Simulation summary

AsBiSr [Cmcm, No. 63], neutral missing Sr atom (VSr), 30-atom host supercell, chemical potentials taken from the elemental phases
functional: PBEsol
formation enthalpy: 3.33 eV

AuInTe4 [P-1]
functional: OFR2
N(E) within ~0.4 eV of E<sub>F</sub>: 0.409 states/eV per atom

GePtSb [P2<sub>1</sub>/c, No. 14], (010) surface, 9.7 Å thick layer
functional: PBEsol
work function Φ: 4.76 eV

Mg2C3 [C2/m], (100) surface, 18.6 Å film
functional: HSE06
E<sub>vac</sub> − E<sub>CBM</sub>: 2.83 eV

Co<sub>2</sub>Cu<sub>5</sub> [R-3m, No. 166], (11-20) surface, 3.7 Å thick layer
functional: PBEsol
work function Φ: 4.51 eV

CdO<sub>2</sub>Zn [Cm, No. 8], In-on-Cd substitution (InCd) (site 4 of 4), on 1 of 8 sublattice sites
functional: SG4
ΔE<sub>sub</sub>: -1.00 eV

wurtzite ZnO [P63mc], Pt substituting for Zn, 1 in 18
functional: HSE06
calculated widest gap in the density of states around E<sub>F</sub>: 1.661 eV
calculated ε(lowest unoccupied) − ε(highest occupied): 1.661 eV
total spin moment m<sub>s</sub> of the cell: 2 Bohr magnetons
maximum atom-resolved spin moment: 1.319 Bohr magnetons
observed: undoped ZnO (wurtzite, P63mc): band gap 3.2 eV

Cu<sub>2</sub>Ga<sub>2</sub>SeTe<sub>3</sub> [C2, No. 5], Hg-on-Ga substitution (HgGa), on 1 of 8 sublattice sites
functional: r2SCAN
ΔE<sub>sub</sub>: 0.96 eV

HgSSeZn [Pm, No. 6]
functional: r2SCAN
formation energy: -0.55 eV/atom

InSn<sub>2</sub>Te<sub>4</sub> [I-42d, No. 122]
functional: MS-PBEl
remark: doubtful: it includes the strain energy of another functional's geometry
formation energy: -0.20 eV/atom

CdSe<sub>2</sub>TeZn<sub>2</sub> [P3m1, No. 156], (11-20) surface, 4.2 Å thick layer
functional: HISS+SOC
remark: doubtful: it includes the strain energy of another functional's geometry
γ<sub>surf</sub>: 0.25 J m⁻²

AlCu<sub>2</sub>Pt<sub>2</sub> [R-3m, No. 166], Au-on-Pt substitution (AuPt), on 1 of 14 sublattice sites
functional: r2SCAN
ΔE<sub>sub</sub>: 0.35 eV

Pb<sub>7</sub>STe<sub>6</sub> [C2/m, No. 12], Sn-on-Pb substitution (SnPb) (site 4 of 4), on 1 of 21 sublattice sites
functional: LAK
calculated widest gap in the density of states around E<sub>F</sub>: 0.995 eV
calculated ε(lowest unoccupied) − ε(highest occupied): 0.995 eV

Al<sub>2</sub>PSb [I-42d, No. 122], (110) surface, 6.2 Å thick layer
functional: HSE06
calculated bandgap energy: 0.65 eV

CoMnNi<sub>8</sub>Pd<sub>2</sub> [I4mm, No. 107]
functional: r2SCAN
atomic volume: 11.6 Å3/atom

Ir<sub>5</sub>Mo<sub>4</sub>V [P4/mmm, No. 123]
functional: PET-OMAD-S (machine-learned potential)
compression modulus: 302 GPa